formula; case; functional; remark; removal energy (at the easiest site found, with any ligands taken from the surface) [eV]
initially bare Al(111), after adsorbing 1.2 H per nm²; removal of one surface atom as Al(g), 0.83 nm² cell; RPBE//r2SCAN+rVV10; "not checked against measurements; an upper bound"; 3.44
I-covered Cu(110) at a coverage of 2.8 I atoms/nm², starting from the clean surface; removal of one surface atom as CuI2(g), surface area of 0.72 nm² per cell; r2SCAN+rVV10; "not checked against measurements; an upper bound"; 5.58
F-covered Mo(100) at a coverage of 30.3 F atoms/nm², starting from the clean surface; removal of one surface atom as MoF4(g), surface area of 0.79 nm² per cell; RPBE//r2SCAN+rVV10; "not checked against measurements; a rebuilt layer, which a real surface needn't reach; an upper bound; its electronic state is in doubt; r2SCAN+rVV10's magnetism here may be an artefact"; 0.67
HBr-covered InP(110) (2.0 HBr/nm², initially bare); removal of one surface atom as InBr(g), surface area of 1.47 nm² per cell; HSE06//r2SCAN+rVV10; "not checked against measurements; an upper bound"; 2.66
HCl-treated amorphous HfO2 with 0.8 HCl/nm² adsorbed on a surface that started with 6.7 OH/nm²; removal of one surface atom as H2O(g), surface area of 1.20 nm² per cell; rev-vdW-DF2//r2SCAN+rVV10; "not checked against measurements; a rebuilt layer, which a real surface needn't reach; an upper bound; one patch of a glass that a learned potential made"; 1.43
Si(100)-p(2×2) + 10.2 H/nm², adsorbed on the bare buckled-dimer surface; removal of one surface atom as SiH2(g), surface area of 1.18 nm² per cell; RPBE//r2SCAN+rVV10; "not checked against measurements; a rebuilt layer, which a real surface needn't reach; an upper bound"; 3.80
rearranged OH-bearing amorphous InGaZnO4 slab with 1.7 Br atoms per nm² in place of OH; removal of one surface atom as ZnBr2(g), surface area of 1.16 nm² per cell; HSE06//r2SCAN+rVV10; "not checked against measurements; an upper bound; one patch of a glass that a learned potential made"; 3.74
β-Si3N4(0001) (6.0 OH/nm², 6.0 NH/nm²) after F substitution of 6.0 OH/nm²; removal of one surface atom as SiF4(g), surface area of 1.50 nm² per cell; rev-vdW-DF2//r2SCAN+rVV10; "not checked against measurements; an upper bound; the starting surface has a lower form"; 8.10
formerly bare TiN(100) after exchanging 5.6 N per nm² for F at 3 F per N; removal of one surface atom as NF3(g), surface area of 0.71 nm² per cell; rev-vdW-DF2//r2SCAN+rVV10; "not checked against measurements; a rebuilt layer, which a real surface needn't reach; an upper bound"; 16.34
Ge(100)-p(2×2) + 6.3 F/nm², adsorbed on the bare buckled-dimer surface; removal of one surface atom as GeF4(g), surface area of 1.28 nm² per cell; rev-vdW-DF2//r2SCAN+rVV10; "not checked against measurements; an upper bound"; 2.97
(2×2)-O/Ru(0001) (1/4 ML O, hcp) with an additional 15.9 F nm⁻² adsorbed; removal of one surface atom as RuF4(g), surface area of 1.01 nm² per cell; rev-vdW-DF2//r2SCAN+rVV10; "not checked against measurements; a rebuilt layer, which a real surface needn't reach; an upper bound"; 1.65
previously adsorbate-free (110) face of rutile-structure TiO2 in which 2 fluorine atoms take the place of each of 1.7 oxygen atoms per nm²; removal of one surface atom as TiF4(g), surface area of 1.15 nm² per cell; HSE06//r2SCAN+rVV10; "not checked against measurements; a rebuilt layer, which a real surface needn't reach; an upper bound; sensitive to the slab's thickness"; 5.40
initially bare Si0.5Ge0.5(100), with buckled dimers (p(2×2)), after adsorbing 4.9 HF per nm²; removal of one surface atom as SiF3(g), surface area of 1.23 nm² per cell; RPBE//r2SCAN+rVV10; "not checked against measurements; a rebuilt layer, which a real surface needn't reach; an upper bound; one random arrangement of the alloy"; 2.75
rearranged model of OH-containing a-Al2O3 with HF adsorbed at an areal density of 5.4 nm⁻²; removal of one surface atom as AlF3(g), surface area of 1.11 nm² per cell; RPBE//r2SCAN+rVV10; "not checked against measurements; a rebuilt layer, which a real surface needn't reach; an upper bound; one patch of a glass that a learned potential made"; 2.40
rearranged fluorinated wurtzite ZnO(10-10) with surface F, after HF adsorption to a coverage of 6.0 nm⁻²; removal of one surface atom as H2O(g), surface area of 1.34 nm² per cell; RPBE//r2SCAN+rVV10; "not checked against measurements; a rebuilt layer, which a real surface needn't reach; an upper bound"; 1.38
HBr-covered AlN(10-10) (4.3 HBr/nm², initially bare); removal of one surface atom as NH3(g), surface area of 0.93 nm² per cell; RPBE//r2SCAN+rVV10; "not checked against measurements; an upper bound"; 4.83
hydroxylated rutile SnO2(110), with 4.7 terminal OH and 4.7 bridging OH per nm², after replacing 7.0 OH per nm² by F; removal of one surface atom as SnF4(g), 1.29 nm² cell; HSE06//r2SCAN+rVV10; "not checked against measurements; an upper bound; sensitive to the slab's thickness"; 6.17
OH-terminated 4H-SiC(0001) (one OH per surface Si) with 1.0 OH/nm² replaced by Cl; removal of one surface atom as SiCl(g), surface area of 0.98 nm² per cell; RPBE//r2SCAN+rVV10; "not checked against measurements; an upper bound; on the hexagonally stacked one of this polytype's two terraces; the starting surface has a lower form"; 7.78
F-adsorbed monolayer MoS2 at a coverage of 2.9 F nm⁻²; removal of one surface atom as SF4(g), surface area of 1.40 nm² per cell; r2SCAN+rVV10; "not checked against measurements; a rebuilt layer, which a real surface needn't reach; an upper bound; its electronic state is in doubt"; 8.20
H-covered Rh(111) at a coverage of 4.0 H atoms/nm², starting from the clean surface; removal of one surface atom as Rh(g), surface area of 0.75 nm² per cell; r2SCAN+rVV10; "not checked against measurements; an upper bound; its electronic state is in doubt; r2SCAN+rVV10's magnetism here may be an artefact"; 7.11
initially bare Ag(100), after adsorbing 12.0 Br per nm²; removal of one surface atom as AgBr(g), 1.33 nm² cell; RPBE//r2SCAN+rVV10; "not checked against measurements; a rebuilt layer, which a real surface needn't reach; an upper bound"; 1.21
reconstructed clean β-Ga2O3(010) surface after adsorption of 7.3 HCl molecules per nm²; removal of one surface atom as H2O(g), surface area of 1.37 nm² per cell; RPBE//r2SCAN+rVV10; "not checked against measurements; a rebuilt layer, which a real surface needn't reach; an upper bound"; 0.95